First-principles data

C2H5* + O* -> C2H4* + OH* on Ru (10-11) / r2SCAN+rVV10//rev-vdW-DF2 (remark: not checked against measurements) / reaction energy with each species adsorbed separately: 0.04 eV
α-cristobalite SiO2(101) with a single-silanol surface concentration of 4.9 × 10¹⁴ cm⁻², reaction O-SiHCl2* + NH2 → O-SiCl2* + NH3 (hydrogen abstraction by a radical; following O-H* + SiHCl3 → O-SiHCl2* + HCl; the grafted Si is bonded to one O of the surface), lateral cell size 1.63 nm² / HSE06-D3(BJ)//r2SCAN+rVV10 with a CCSD(T) cluster correction (remark: not checked against measurements) / energy of reaction ΔEr (reactants and products both separated): -0.65 eV / net energy change for adsorption plus surface reaction, starting from separated reactants and excluding product desorption: -0.68 eV / E_des of the gas-phase product: 0.03 eV
Al(CH3CH(CH3)O)(C2H5)* → Al(C2H5)* + CH3CH(CH3)O* on the Al-terminated Al3Ti(110) surface / rev-vdW-DF2 (remark: this method puts whole depositions too far uphill) / reaction energy with each species adsorbed separately: 0.39 eV
Mo(OH)* + H* → Mo* + H2O* on Mo(110) / r2SCAN+rVV10//rev-vdW-DF2 (remark: this method puts whole depositions too far uphill) / reaction energy with each species adsorbed separately: 1.14 eV
H-terminated Si0.5Ge0.5(100)-(2×1) (one H per dimer atom), reaction Si-H* + SiH4 → Si-SiH3* + H2, slab cell with a surface area of 1.22 nm² / rev-vdW-DF2//r2SCAN+rVV10 (remark: not checked against measurements; one random arrangement of the alloy; other bonds change too) / reaction energy with the products still adsorbed, referenced to the separated reactants: -0.24 eV / reaction energy including product desorption, relative to the separated reactants: -0.21 eV / E_des of the gaseous product: 0.03 eV
clean Cu(111) surface, reaction RuO4 → RuO4* (between the inhibitors) at a full inhibitor layer of benzotriazole (bound by benzotriazole → C6H4N3* + ½ H2; 4.7 per nm²), slab cell with a surface area of 1.48 nm² / optB88-vdW//r2SCAN+rVV10 (remark: not checked against measurements; the inhibitors move aside, over an unknown barrier) / reaction energy with the products still adsorbed, referenced to the separated reactants: -2.02 eV
SiClF2_ads → SiClF_ads + F_ads on silicon-terminated TaSi2(10-12) / r2SCAN+rVV10//rev-vdW-DF2 (remark: not checked against measurements) / reaction energy with each species adsorbed separately: 0.42 eV
CCHO* + O* -> CCO* + OH* on Ir (211) / optB88-vdW//rev-vdW-DF2 (remark: not checked against measurements) / reaction energy with each species adsorbed separately: 0.11 eV
Si(100)-(2×1), with one H on each dimer atom, etch step F2(g) → F (on a further Si and a further Si) + F (on the site's own Si), with the surface's Si-Si parted (the first reaction of F2 near the Si-Si dimer bond of (*Ge)2(*SiH)SiH; Ge in place of two of the site's Si neighbours), 1.18 nm² cell / HSE06-D3(BJ)//r2SCAN+rVV10 (remark: not checked against measurements) / energy of the product relative to the separated reactants: -5.86 eV
reaction Cu(CH3CH(CH2)CH3)* + H* → Cu* + CH3CH(CH3)CH3* on Al-terminated θ-CuAl2(001) / RPBE//rev-vdW-DF2 (remark: this method puts whole depositions too far uphill; the surface itself rearranges) / reaction energy with each species adsorbed separately: -0.44 eV
clean W(110) surface, reaction EtSH → SEt* + H* (by S-H scission; EtSH = ethanethiol), slab cell with a surface area of 1.13 nm² / RPBE//r2SCAN+rVV10 (remark: not checked against measurements) / reaction energy with the products still adsorbed, referenced to the separated reactants: -2.42 eV
CH2OH_ads → HCHO_ads + H_ads on silicon-terminated CoSi2(111) / rev-vdW-DF2 (remark: not checked against measurements) / reaction energy with each species adsorbed separately: -0.39 eV
the reaction AlH(hfac)* → AlH* + hfac* on Rh(111), hfac: hexafluoroacetylacetonate / rev-vdW-DF2 (remark: this method puts whole depositions too far uphill) / reaction energy with each species adsorbed separately: 1.37 eV
amorphous carbon-doped silicon oxide (SiCOH) with a methyl/Si molar ratio of unity (represented by Si22C22O33H66), reaction Si-O + HBr → Si-Br + H-O of one molecule with one Si-O bond, single typical site: bond length 1.63 Å, Si under attack with 3 O and 1 C neighbors, departing O with 2 Si neighbors and a bond angle of 133° / rev-vdW-DF2 on r2SCAN+rVV10 geometries (remark: the same calculation in r2SCAN+rVV10 missed its lab check on reaction energies; the glass is a bond-switching model) / ΔrE relative to the infinitely separated molecule and glass, negative if exoergic: 0.45 eV
SiClI3* decomposition to SiI3* + Cl* on the Si termination of C49-TiSi2(021) in the a < c < b cell setting / rev-vdW-DF2 (remark: not checked against measurements; the surface itself rearranges; an adsorbate has partly split) / reaction energy with each species adsorbed separately: -1.51 eV
amorphous TiO2 with 4.1 OH per nm², reaction [C4H9S]* + MoO2Cl2 → Cl* + [C4H9S]MoO2Cl at a full inhibitor layer of butanethiol (bound by BuSH + OH* → C4H9S* + H2O; 2.7 per nm²), less one molecule per cell,, 1.46 nm² cell / ωB97M-V//r2SCAN+rVV10 (remark: not checked against measurements; one patch of a glass that a learned potential made) / reaction energy including product desorption, relative to the separated reactants: 0.04 eV
glassy Si3N4, reaction Si-N + NH3 → Si-NH2 + H-N of one molecule with one Si-N bond, one bond chosen for a low-lying TS, d(Si–N) = 1.8 Å, ∠Si–N–Si = 114° and 115° from this bond, 4 N on the attacked Si, 3 Si on the leaving N / r2SCAN on r2SCAN+rVV10 geometries (remark: the same calculation in r2SCAN+rVV10 missed its lab check on reaction energies; a learned potential made the glass; other bonds change too; the attacked bond doesn't fully break) / ΔrE relative to the infinitely separated molecule and glass, negative if exoergic: 0.81 eV
glassy HfO2, reaction Hf-O + H2 → Hf-H + H-O of one molecule with one Hf-O bond, min. found across such bonds / PBE0-D3(BJ) on r2SCAN+rVV10 geometries (remark: the same calculation in r2SCAN+rVV10 missed its lab check on reaction energies; a learned potential made the glass; the search is unsure in glasses with a metal; the attacked bond doesn't fully break) / ΔrE relative to the infinitely separated molecule and glass, negative if exoergic: 0.01 eV